We ran r2SCAN+rVV10 on monoclinic Cs2Nb3O5Cl7 (space group C2/c, No. 15) and found that its bulk over shear modulus is 1.89, its longitudinal sound speed is 4.06 km/s, its transverse sound speed is 2.26 km/s, its mean sound speed is 2.52 km/s, its Debye temperature is 262 K and its minimum lattice thermal conductivity is 0.58 W/(m K).

When monoclinic Y2WMnSi2C (space group Cm, No. 8) is calculated with r2SCAN meta-GGA (remark: metallic, and in good metals electrons carry most of the heat), the bulk over shear modulus is 1.63, the longitudinal sound speed is 5.67 km/s, the transverse sound speed is 3.30 km/s, the mean sound speed is 3.66 km/s, the Debye temperature is 424 K and the minimum lattice thermal conductivity is 1.0 W/(m K).

We ran r2SCAN meta-GGA on SmPdSb (space group P63/mmc) (remark: metallic, and in good metals electrons carry most of the heat) and found that its bulk over shear modulus is 2.66, its longitudinal sound speed is 3.97 km/s, its transverse sound speed is 1.98 km/s, its mean sound speed is 2.23 km/s, its Debye temperature is 231 K and its minimum lattice thermal conductivity is 0.54 W/(m K).

We ran r2SCAN meta-GGA on tetragonal WCr4 (space group I4/m, No. 87) (remark: metallic, and in good metals electrons carry most of the heat) and found that its bulk over shear modulus is 1.15, its longitudinal sound speed is 5.58 km/s, its transverse sound speed is 3.54 km/s, its mean sound speed is 3.89 km/s, its Debye temperature is 489 K and its minimum lattice thermal conductivity is 1.3 W/(m K).